Calculated properties

[r2SCAN+rVV10] model native oxide of W: a-WO3, 4.1 OH nm⁻², reaction C5H13O3Si* + H2O → C5H14O3Si + OH* at a full inhibitor layer of trimethoxy(propyl)silane (bound by Si(nPr)(OMe)3 + H* → SiC5H13O2* + CH4O; 2.0 per nm²), simulation cell cross-section 1.46 nm² (remark: this method missed its lab check on layers' densities and losses; a higher saddle may lie on the way; one patch of a glass that a learned potential made): activation barrier (from the adsorbed state) = 1.41 eV, transition-state energy (relative to the separated reactants) = 1.04 eV
[ωB97M-V//r2SCAN+rVV10] aminated m-HfO2(001) with 3.8 bridging NH2/nm² and 3.8 bridging OH/nm², reaction C4H9S* → C4H8 + S* + H* at a full inhibitor layer of butanethiol (bound by BuSH + NH2* → C4H9S* + NH3; 3.8 per nm²), simulation cell cross-section 1.06 nm² (remark: r2SCAN+rVV10 missed its lab check on layers' densities and losses; other bonds change too; the slab has a lower form): reaction energy (to the adsorbed products) = 1.76 eV, reaction energy (to the separated products) = 2.31 eV, desorption energy of the gaseous product = 0.54 eV
[optB88-vdW//r2SCAN+rVV10] native oxide of Co metal (wurtzite CoO(0001) model, 5.7 bridging OH groups per nm²), reaction O-[C3H9Si]* + Ru(EtCp)2 → O-Ru(EtCp)* + [C3H9Si]EtCp (Ru(EtCp)2 = bis(ethylcyclopentadienyl)ruthenium) at a full inhibitor layer of (dimethylamino)trimethylsilane (bound by SiMe3(NMe2) + H* → SiC3H9* + C2H7N; 2.8 per nm²), less one molecule per cell,, simulation cell cross-section 1.40 nm² (remark: not checked against measurements; a higher saddle may lie on the way; from a constrained structure, not a true saddle; this method nearly closes the oxide's gap): transition-state energy (relative to the separated reactants) = 2.68 eV, activation barrier (from the adsorbed state) = 3.87 eV
[rev-vdW-DF2//r2SCAN+rVV10] bare Ru(0001), inhibitor layer of (tert-butyl)(dimethylamino)dimethylsilane (bound by SiMe2(tBu)(NMe2) → SiC8H20N* + ½ H2), 1.57 nm² cell (remark: r2SCAN+rVV10 missed its lab check on layers' densities and losses): saturation coverage (until sites run out or further molecules gain over 1.1 eV less than the first) = 1.9 molecules per nm²
[r2SCAN+rVV10] OH-terminated disordered RuO2 layer on Ru(0001) at 3.8 OH/nm², modelling native ruthenium oxide, dicarbonyl(cyclopentadienyl)(ethyl)ruthenium adsorbed, simulation cell cross-section 1.57 nm² (remark: one patch of a glass that a learned potential made): change in the cell's dipole moment on adsorption (positive if its positive end points outward) = 0.58 e Å, change in work function on adsorption = -0.66 eV, zero-point correction to the adsorption energy = 0.02 eV, harmonic entropy of adsorption (250 °C, 1 bar) = -195 J/(mol K)
[rev-vdW-DF2//r2SCAN+rVV10] TiN(111), with a full layer of O in the places of the next N, and H on one O in three, reaction O-H* + Ru(tmm)(CO)3 → O-Ru(CO)3(tmm·H)* (Ru(tmm)(CO)3 = tricarbonyl(trimethylenemethane)ruthenium) at a full inhibitor layer of 3-hexyne (bound by hexyne + H* → C6H11*; 3.1 per nm²), less one molecule per cell,, 1.62 nm² cell (remark: not checked against measurements; from a constrained structure, not a true saddle): transition-state energy (relative to the separated reactants) = 2.91 eV, activation barrier (from the adsorbed state) = 3.31 eV, shift of the transition-state energy by the inhibitor (inhibited less uninhibited surface, each at its best site) = 1.98 eV
[optB88-vdW//r2SCAN+rVV10] amorphous SiO2 with 4.1 OH per nm², carrying the product of O-H* + Mo(MeCp)(CO)2(NO) → O-Mo(CO)2(NO)* + MeCpH, reaction Mo(CO)2(NO)* + H2 → Mo(CO)(NO)(H2)* + CO, simulation cell cross-section 1.45 nm² (remark: not checked against measurements; one patch of a glass that a learned potential made; the slab has a lower form): reaction energy (from the separated reactants to the adsorbed products) = 1.17 eV, reaction energy (from the separated reactants to the separated products) = 1.54 eV, desorption energy of the gaseous product = 0.38 eV
[r2SCAN+rVV10] amorphous TiO2 with 4.1 OH per nm², carrying the product of O-H* + Mo(MeCp)(CO)2(NO) → O-Mo(CO)2(NO)* + MeCpH, reaction Mo(CO)2(NO)* + H2 → Mo(CO)(NO)(H2)* + CO, simulation cell cross-section 1.46 nm² (remark: one patch of a glass that a learned potential made): Bader charge of the reacting Mo atom at the transition state = 1.70 e, Bader charge of the reacting C atom at the transition state = 1.15 e
[transition-state theory on r2SCAN+rVV10] clean CoSi2(111) surface with Si-Co-Si trilayer termination, MoO2Cl2 adsorbed on a full inhibitor layer of aniline (bound by aniline → C6H6N* + H*; 3.6 per nm²), simulation cell cross-section 1.10 nm² (remark: not checked against measurements; with estimated vibrations): Arrhenius activation energy of molecular desorption (400 °C) = 0.46 eV, log10 of the prefactor of molecular desorption in s⁻¹ (400 °C) = 16.4, log10 of the rate constant of molecular desorption in s⁻¹ (250 °C) = 12.0, log10 of the rate constant of molecular desorption in s⁻¹ (400 °C) = 13.0
[transition-state theory on r2SCAN+rVV10] Mo(110) (clean surface), reaction MoF6 → MoF4* + F* + F* at a full inhibitor layer of butanal (bound by butanal → C4H7O* + ½ H2; 5.9 per nm²), 1.54 nm² supercell, gas pressure 10 Pa (remark: not checked against measurements; each molecule is taken to wait as the bound ion; from a constrained structure, not a true saddle; the inhibitors move aside, over an unknown barrier; the top may be a constrained point on the way into the layer; with estimated vibrations): log10 of the reverse rate constant in s⁻¹ (400 °C) = -9.5, log10 of the reaction probability per collision (400 °C) = -4.3
[transition-state theory on optB88-vdW//r2SCAN+rVV10] a-Si3N4 surface bearing 4.3 NH2 groups and 4.3 NH groups per nm², reaction N-H* + HfCl4 → N-HfCl3* + HCl at a full inhibitor layer of (3-aminopropyl)triethoxysilane (bound by APTES → SiC9H22NO3* + H*; 1.7 per nm²), less one molecule per cell,, 1.16 nm² supercell, gas pressure 10 Pa (remark: not checked against measurements; its edge-sharing tetrahedra may be unusually reactive; one patch of a glass that a learned potential made; the separated products may be too high; the slab has a lower form; with estimated vibrations): Arrhenius activation energy of desorption of the gaseous product (250 °C) = 0.73 eV, log10 of the rate constant of desorption of the gaseous product in s⁻¹ (250 °C) = 8.8
[optB88-vdW//r2SCAN+rVV10] bare Pt(111), reaction HfCl4 → HfCl3* + Cl* at a full inhibitor layer of pyridine (bound by pyridine → C5H4N* + ½ H2; 4.2 per nm²), less one molecule per cell,, 1.67 nm² cell (remark: not checked against measurements; the inhibitors move aside, over an unknown barrier; the top may be a constrained point on the way into the layer): transition-state energy (relative to the separated reactants) = -0.45 eV, shift of the transition-state energy by the inhibitor (inhibited less uninhibited surface, each at its best site) = 0.77 eV
[transition-state theory on r2SCAN+rVV10] Cu(111) (clean surface), MoO2Cl2 adsorbed on a full inhibitor layer of butanethiol (bound by BuSH → C4H9S* + ½ H2; 6.1 per nm²), less one molecule per cell,, 1.48 nm² supercell, gas pressure 10 Pa (remark: not checked against measurements; the inhibitors move aside, over an unknown barrier; with estimated vibrations): log10 of the equilibrium fractional coverage by the intact molecule, ignoring reactions (400 °C) = -4.2
[rev-vdW-DF2//r2SCAN+rVV10] GaN(0001) with 3/4 ML OH and 1/4 ML H2O on the top-layer Ga atoms, reaction O-H* + MoF6 → O-MoF5* + HF, simulation cell cross-section 1.05 nm² (remark: r2SCAN+rVV10 missed its lab check on barriers; a higher saddle may lie on the way; includes a surface proton's move; the polar slab has an unscreened field; the slab has a lower form): activation barrier (from the adsorbed state) = 0.53 eV
[transition-state theory on rev-vdW-DF2//r2SCAN+rVV10] bare Co(0001), reaction C5H14NSi* → CH3* + C4H11NSi* at a full inhibitor layer of (dimethylamino)trimethylsilane (bound by SiMe3(NMe2) → SiC5H14N* + ½ H2; 2.0 per nm²), 1.47 nm² cell (remark: r2SCAN+rVV10 missed its lab check on layers' densities and losses; faster ways of decomposing weren't searched; the product can fall back, so it assumes a further step that takes 1 s; the products may lie far above their lowest places; with estimated vibrations): log10 of the net rate per site in s⁻¹, ignoring competing reactions (150 °C) = -1.5, log10 of the net rate per site in s⁻¹, ignoring competing reactions (250 °C) = -1.4, log10 of the net rate per site in s⁻¹, ignoring competing reactions (350 °C) = -1.3, log10 of the net rate per site in s⁻¹, ignoring competing reactions (450 °C) = -1.3
[HSE06-D3(BJ)//r2SCAN+rVV10] Si(100)(2×1) saturated with one OH/H pair per dimer (all OH on one side of the row), reaction Ru(tmm)(CO)3 → Ru(tmm)(CO)2* + CO (Ru(tmm)(CO)3 = tricarbonyl(trimethylenemethane)ruthenium), simulation cell cross-section 1.18 nm² (remark: r2SCAN+rVV10 missed its lab check on barriers): activation barrier (from the adsorbed state) = 1.77 eV, transition-state energy (relative to the separated reactants) = 1.15 eV
[r2SCAN+rVV10] W(110) (clean surface), reaction MoCl5 → MoCl4* + Cl* at a full inhibitor layer of phenol (bound by phenol → C6H5O* + ½ H2; 2.7 per nm²), simulation cell cross-section 1.48 nm² (remark: the inhibitors move aside, over an unknown barrier): reacting Mo-Cl distance at the transition state = 3.54 Å, reacting Mo-W distance at the transition state = 2.63 Å, reacting Cl-W distance at the transition state = 2.62 Å
[transition-state theory on r2SCAN+rVV10] hydroxylated (-111) surface of monoclinic ZrO2, with 4.5 bridging OH groups per nm², tricarbonyl(trimethylenemethane)ruthenium adsorbed on a full inhibitor layer of ethanol (bound by EtOH + OH* → C2H5O* + H2O; 4.5 per nm²), simulation cell cross-section 1.33 nm² (remark: not checked against measurements; with estimated vibrations): Arrhenius activation energy of molecular desorption (250 °C) = 0.49 eV, log10 of the prefactor of molecular desorption in s⁻¹ (250 °C) = 17.8, log10 of the rate constant of molecular desorption in s⁻¹ (150 °C) = 11.9, log10 of the rate constant of molecular desorption in s⁻¹ (250 °C) = 13.0
[optB88-vdW//r2SCAN+rVV10] a-MoO3 with 4.1 OH/nm² (Mo native oxide model), reaction Ru(tmm)(CO)3 → Ru(tmm)(CO)2* + CO (Ru(tmm)(CO)3 = tricarbonyl(trimethylenemethane)ruthenium) at a full inhibitor layer of butylphosphonic acid (bound by BuPO3H2 + OH* → PC4H10O3* + H2O; 3.4 per nm²), less one molecule per cell,, simulation cell cross-section 1.46 nm² (remark: not checked against measurements; a structure isn't fully relaxed; one patch of a glass that a learned potential made; the reference layer relaxed to a lower form): reaction energy (from the separated reactants to the separated products) = 1.29 eV
[transition-state theory on r2SCAN+rVV10 (no better than guessing on published processes)] bare tetragonal W2N(001), of the β-Mo2N type versus amorphous SiO2 with 4.1 OH per nm², initial uptake of tricarbonyl(trimethylenemethane)ruthenium with no inhibitor, partial pressure of the precursor: 10 Pa (remark: this method missed its lab check on sticking probabilities; first steps on ideal surfaces, not a film's selectivity; one patch of a glass that a learned potential made; the reference surface relaxed to a lower form; the slab has a lower form; this approach missed its lab check on selectivity; uptake on W2N(001) may be too high): log10 of the uptake rate on W2N(001) over that on SiO2 (150 °C) = 7.6
[optB88-vdW//r2SCAN+rVV10] clean C54-TiSi2(001), reaction HfCp(OMe)3 → Hf(C5H5)(OMe)2* + OMe* (HfCp(OMe)3 = (cyclopentadienyl)trimethoxohafnium), simulation cell cross-section 1.57 nm² (remark: not checked against measurements; other bonds change too; the slab has a lower form): reaction energy (from the separated reactants to the adsorbed products) = -3.37 eV
[transition-state theory on ωB97M-V//r2SCAN+rVV10] (2×1)-reconstructed Si0.5Ge0.5(100) with each dimer atom capped by one Cl, reaction Cl* + SiH3Cl → H* + SiH2Cl2, 1.22 nm² supercell, gas pressure 10 Pa (remark: r2SCAN+rVV10 missed its lab check on sticking probabilities; one random arrangement of the alloy): log10 of the net rate per site in s⁻¹, ignoring competing reactions (150 °C) = -15.9, log10 of the net rate per site in s⁻¹, ignoring competing reactions (250 °C) = -12.8, log10 of the net rate per site in s⁻¹, ignoring competing reactions (350 °C) = -10.7, log10 of the net rate per site in s⁻¹, ignoring competing reactions (450 °C) = -9.1
[transition-state theory on rev-vdW-DF2//r2SCAN+rVV10] amorphous Al2O3 surface bearing 7.2 OH groups per nm², reaction [C8H18O3P]H* + MoCl5 → [C8H18O3P]MoCl4* + HCl at a full inhibitor layer of octylphosphonic acid (bound by OctPO3H2 → OctPO3H2*; 4.5 per nm²), 1.11 nm² supercell, gas pressure 10 Pa (remark: not checked against measurements; from a constrained structure, not a true saddle; one patch of a glass that a learned potential made; the reference layer relaxed to a lower form; the slab has a lower form; with estimated vibrations): Arrhenius activation energy of the reaction from the adsorbed state (400 °C) = 2.70 eV, log10 of the rate constant of the reaction from the adsorbed state in s⁻¹ (400 °C) = -9.9, log10 of the reaction probability per collision (400 °C) = -24.8